Simulation summary

Si(111):OH (one OH bound to each first-layer Si), etch step (*Si)3Si(OH) + H2O(g) + H2O(g) → (*Si)2Si(OH)2 + *SiH + H2O(g) (H2O breaking the Si-Si back bond, with a second H2O as the proton's relay), in-plane cell area of 1.15 nm² | HSE06-D3(BJ)//r2SCAN+rVV10 with a CCSD(T) cluster correction (remark: r2SCAN+rVV10 missed its lab check on barriers; a barrierless path may exist; a higher saddle may lie on the way; the saddle covers only a later part of the step; the saddle covers only part of the step) | backward barrier from the surface-bound products 2.21 eV